First-principles data

GGA-PBEsol run on Mn3Se2 [P4mm], +6.75% shear strain between [100] and [001] finished: mean nearest-neighbour distance = 2.385 Å, shortest Mn–X distance (X in the first shell) = 2.351 Å, distance from Mn to its farthest first-shell neighbor = 2.630 Å
GGA-PBE run on Mn6PtNi5 [P2/m], -3.6% biaxial strain in the (010) plane, other dimensions held finished: mean nearest-neighbour distance = 2.466 Å, shortest Pt–X distance (X in the first shell) = 2.581 Å, distance from Pt to its farthest first-shell neighbor = 2.928 Å
GGA-PBE run on Li3Ti2Zn3 [P4mm], lattice fixed to that of Li3Mn2Zn3 finished: mean nearest-neighbour distance = 2.665 Å, avg. NN distance at the Ti site (13 neighbors) = 2.832 Å
r²SCAN+D3(BJ) run on WHfS2Se2 [P3m1], lattice fixed to that of WMoS2Se2 finished: mean nearest-neighbour distance = 2.476 Å, avg. NN distance at the Hf site (6 neighbors) = 2.529 Å
DFT-LDA run on Hf5Si3 [P6_3/mcm], lattice fixed to that of Ti5Si3 finished: mean nearest-neighbour distance = 2.534 Å, mean distance between the Hf site and its first-shell neighbors = 2.604 Å
GGA-PBEsol run on BaPd2PAs [P4mm], +3% shear strain between [001] and [100] finished: mean nearest-neighbour distance = 2.618 Å, shortest Ba–X distance (X in the first shell) = 3.332 Å, distance from Ba to its farthest first-shell neighbor = 3.676 Å
r2SCAN meta-GGA run on LaCu2Sn2 [P4/nmm], uniaxial [001] strain of +4.5%, laterally clamped finished: mean nearest-neighbour distance = 2.806 Å, shortest La–X distance (X in the first shell) = 3.414 Å, distance from La to its farthest first-shell neighbor = 3.676 Å
r2SCAN meta-GGA run on Cd3BeS3Se [R3m], sheared by +1.5% between the [1-100] and [11-20] axes finished: mean nearest-neighbour distance = 2.312 Å, shortest Be–X distance (X in the first shell) = 2.146 Å, distance from Be to its farthest first-shell neighbor = 2.292 Å
GGA-PBE run on ordered In1.5Ga0.5O3 [R3], sheared by +2.25% between the [0001] and [11-20] axes finished: mean nearest-neighbour distance = 2.074 Å, shortest O–X distance (X in the first shell) = 1.987 Å, distance from O to its farthest first-shell neighbor = 2.343 Å
GGA-PBE run on Rb2CdHfSe4 [P-6m2], +1.5% biaxial strain in the (0001) plane, other dimensions held finished: mean nearest-neighbour distance = 2.797 Å, shortest Se–X distance (X in the first shell) = 2.528 Å, distance from Se to its farthest first-shell neighbor = 2.768 Å
GGA-PBEsol run on TaNbAl6 [C2/m], +3.6% biaxial strain in the (001) plane, other dimensions held finished: mean nearest-neighbour distance = 2.758 Å, shortest Al–X distance (X in the first shell) = 2.753 Å, distance from Al to its farthest first-shell neighbor = 2.966 Å
GGA-PBE run on H2PbAlO2F3 [P-1], biaxially strained by +2.4% in the (001) plane, cell otherwise fixed finished: mean nearest-neighbour distance = 1.515 Å, shortest O–X distance (X in the first shell) = 0.981 Å, distance from O to its farthest first-shell neighbor = 0.981 Å